Calculated properties

Calculations on ZrV2Se4Te2 in P3m1 (spin polarization neglected) with rev-vdW-DF2 yield a cell parameter a of 3.531 angstrom, a c-axis lattice parameter of 18.90 angstrom, a ρ_calc of 6.217 g/cm^3 and an avg. NN distance r_NN of 2.605 angstrom.

Calculations on FeCo6Pt7 in C2/m with PET-OMat-S (machine-learned potential) yield a Hill-averaged shear modulus G_H of 97.33 GPa, an aggregate Young's modulus Y (VRH) of 236.0 GPa, a Hill-averaged Poisson ratio of 0.212, a polycrystalline longitudinal sound velocity of 4.140 km/s, a transverse elastic wave velocity in the polycrystal of 2.502 km/s and a Debye temperature from elastic constants of 345.5 K.

Calculations on lithium niobate-type magnesium titanium trioxide (biaxial ε_∥ = +2%, (0001) plane) with GGA-PBEsol yield a theoretical VBM–CBM gap of 3.45 eV. In the lab, unstrained MgTiO3 (R-3) shows a band gap of 3.7 eV (298 K).

With rev-vdW-DF2, we obtain for MnSTe in P-6m2 (remark: not the ground state; doubtful: it relaxed to a cell whose proportions differ from the given one's by over 8%) a DOS near E_F (about ±0.2 eV) of 0.662 states/eV per atom, a spin polarization around the Fermi energy of 56.81 % and a highest spin magnetic moment among all atomic sites of 1.724 Bohr magnetons.

Calculations on CoCuAl2 in Cmme with HSE (remark: without LO-TO splitting) yield a highest optical phonon frequency at Γ of 527 1/cm.

Calculations on ScAuNiGa in P63mc with PET-OMat-S (machine-learned potential) yield a bulk elastic modulus of 117 GPa.

Calculations on InAl5As4P2 in P3m1 (P = 6 GPa) with HSE yield an absorption edge at α = 10 μm⁻¹ of 3.733 eV, a reflectivity at 589 nm of 24.25 %, a refractive index at 589 nm of 2.941, an extinction coefficient k at 589 nm of 0.000, a refractive index at 193 nm of 2.186 and an extinction coefficient k at 193 nm of 3.019.

With r²SCAN, we obtain for Mg4RhPd2Ag in R-3m (+3% (11-20) biaxial strain, out-of-plane dimension fixed) an avg. NN distance r_NN of 2.736 angstrom, a shortest center-to-vertex distance in the Ag coordination polyhedron of 2.815 angstrom and a longest Ag bond length in the first coordination shell of 3.260 angstrom.

With BEEF-vdW, we obtain for ScHfRuIn in P4mm a volume of 19.7 A^3/atom.

With HSE, we obtain for Ca3Ga in P4/mmm a bulk elastic modulus of 24 GPa.

Calculations on CaIn2Pb in P4/mmm with GGA-PBEsol yield an elastic modulus C13 of 33.45 GPa, an elastic modulus C33 of 66.71 GPa, an elastic modulus C44 of 20.74 GPa, a Hill-averaged Poisson ratio of 0.312, a polycrystalline longitudinal sound velocity of 3.026 km/s and a transverse elastic wave velocity in the polycrystal of 1.582 km/s.

Calculations on Ga4Se3S2 in C2/m with DFT-LDA (remark: doubtful: it includes the strain energy of another functional's geometry) yield an E_f of -0.50 eV atom⁻¹.